| Compound | System | Functional | Remark | Result |
|---|---|---|---|---|
| reaction MoCp(CO)2* → Mo(CO)2* + (Cp)* on Mo(321) | - | optB88-vdW//rev-vdW-DF2 | the same calculation in rev-vdW-DF2 missed its lab check; the saddle has no imaginary mode on a rigid slab; the barrier may be too low, as DFT didn't follow the whole path; the saddle is mainly another motion than the bond's breaking | activation energy from the adsorbed reactant 0.37 eV |
| bond scission of adsorbed CH3C(O)CHCHCHCH that gives CH3C(O)CHCHCHC* and H* on ruthenium (0001) | - | RPBE//rev-vdW-DF2 | - | activation energy from the adsorbed reactant 0.32 eV |
| SiH2F* → SiH2* + F* on the Si-terminated (10-11) surface of hexagonal MoSi2 | - | RPBE//rev-vdW-DF2 | the surface itself rearranges; a pose with a barely broken bond is lower; further bonds break past the saddle | activation energy from the adsorbed reactant 0.09 eV |
| the reaction MoO(OH)* → Mo(OH)* + O* on Mo/N-terminated β-Mo2N(001) | - | rev-vdW-DF2 | this method missed its lab check | activation energy from the adsorbed reactant 1.93 eV |
| splitting of chemisorbed C2H6 into adsorbed C2H5 and a hydrogen adatom on Al-terminated θ-CuAl2(001) | - | r2SCAN+rVV10//rev-vdW-DF2 | the same calculation in rev-vdW-DF2 missed its lab check | activation energy from the adsorbed reactant 1.32 eV; apparent activation energy relative to the gas-phase reactant 1.12 eV |
| reaction NbHCp2* → NbH(Cp)* + (Cp)* on Si-terminated NbSi2(10-12) | - | optB88-vdW//rev-vdW-DF2 | the same calculation in rev-vdW-DF2 missed its lab check; the barrier may be far too high, as the path may not begin at the reactant's lowest pose; the saddle is mainly another motion than the bond's breaking | activation energy from the adsorbed reactant 1.30 eV |
| reaction Ir(acac)(CO)2* → Ir(CH3C(O)CC(CH3)O)(CO)2* + H* on Ir(111) precovered with 1.2 acac per nm² | 1.61 nm² cell, acac: acetylacetonate | r2SCAN+rVV10//rev-vdW-DF2 | the same calculation in rev-vdW-DF2 missed its lab check on clean surfaces' barriers | activation energy from the adsorbed reactant 0.78 eV; apparent activation energy relative to the gas-phase reactant -2.54 eV; transition-state energy relative to that on the clean surface, both referenced to the gas phase 0.03 eV |
| reaction AlH2(acac)* → AlH(acac)* + H* on Al/Ni-terminated NiAl(110) | acac: acetylacetonate | r2SCAN+rVV10//rev-vdW-DF2 | the same calculation in rev-vdW-DF2 missed its lab check | activation energy from the adsorbed reactant 0.04 eV; apparent activation energy relative to the gas-phase reactant -2.36 eV |
| the reaction SiCl2OH* → SiClOH* + Cl* on Si-terminated tetragonal WSi2(112) | - | optB88-vdW//rev-vdW-DF2 | the same calculation in rev-vdW-DF2 missed its lab check; the saddle is mainly another motion than the bond's breaking | activation energy from the adsorbed reactant 0.28 eV |
| the reaction SiCl4* → SiCl3* + Cl* on Si/Ti-terminated C54-TiSi2(131) (axes a < b < c) | - | r2SCAN+rVV10//rev-vdW-DF2 | the same calculation in rev-vdW-DF2 missed its lab check | activation energy from the adsorbed reactant 0.28 eV; apparent activation energy relative to the gas-phase reactant -0.54 eV |
| bond scission of adsorbed HCOOH that gives COOH* and H* on rhodium (111) | - | optB88-vdW//rev-vdW-DF2 | the same calculation in rev-vdW-DF2 missed its lab check; the saddle is mainly another motion than the bond's breaking | activation energy from the adsorbed reactant 0.49 eV; apparent activation energy relative to the gas-phase reactant -0.28 eV |
| the reaction HCHO* → CH2* + O* on Al-terminated γ-TiAl(110) | - | r2SCAN+rVV10//rev-vdW-DF2 | the same calculation in rev-vdW-DF2 missed its lab check; a structure isn't fully relaxed; the energy of spin polarization is rev-vdW-DF2's; the slab's lower magnetic state isn't used | activation energy from the adsorbed reactant 0.74 eV; apparent activation energy relative to the gas-phase reactant -1.53 eV |